Calculated properties

- PtFeF6 (P-31c), spins ferromagnetic: HSE largest local magnetic moment (spin contribution) 4.199 μ_B
- Ga2AlTe4 (P1): GGA-PBEsol formation energy from the elements -0.25 eV per atom
- Al3B5Sb5As3 (P3m1): mBEEF mean density of states in a window of roughly ±0.4 eV centred on E_F 0.110 states/eV per atom
- Mo2WPt6Cu3 (Cmmm), -2% biaxial strain in the (001) plane: PET-OMat-S (machine-learned potential) average volume per atom 14.4 Å³/atom
- PF3 (P63mc), at 4 GPa: r²SCAN+D3(BJ) computed electronic band gap 6.28 eV
- Cu5Ag4Co (P3m1): MS-PBEl mean density of states in a window of roughly ±0.2 eV centred on E_F 0.380 states/eV per atom, degree of spin polarisation around E_F -20.01 %, largest local magnetic moment (spin contribution) 1.942 μ_B
- Zn5MgSe2Te4 (P3m1), +2.25% uniaxial strain along [1-100]: PET-OMat-S (machine-learned potential) average volume per atom 28.6 Å³/atom
- AgInS2 (AIS) (Amm2): optPBE-vdW (remark: doubtful: it includes the strain energy of another functional's geometry) energy relative to the ordered Pmn21 structure 16.25 meV atom⁻¹
- Al3Ni2 (I4/mmm), +2.4% uniaxial strain along [100], other dimensions held: MEAM (force field) elastic strain energy 3.210 meV atom⁻¹, axial stress under uniaxial loading (tensile positive) 3.281 GPa
- CsPbGeO3F (P-6m2): GGA-PBEsol lowest optical-branch frequency at the BZ center (negative for an imaginary mode) -192.3 cm-1
- RhIrAl (Fmmm): GGA-PBEsol formation energy from the elements -0.28 eV per atom
- CuAuPtFe (I-4m2): EAM (force field) (remark: without LO-TO splitting) highest-frequency Γ mode without LO–TO splitting 220 cm-1
- C8H12S4 (P-1), at 4.5 GPa: r²SCAN+D4 electron band mass 1.51 m0
- LaMnSiN (P4/nmm): r²SCAN mean density of states in a window of roughly ±0.2 eV centred on E_F 0.581 states/eV per atom, degree of spin polarisation around E_F -36.15 %, largest local magnetic moment (spin contribution) 2.472 μ_B
- MgTiSi2O7 (C2): sX-LDA computed smallest valence-to-conduction band gap at the same k-point 5.115 eV, median optical excitation energy 11.56 eV
- HgAg2GeS2Te2 (Aem2): r²SCAN energy relative to the ordered Fmm2 structure -4.126 meV atom⁻¹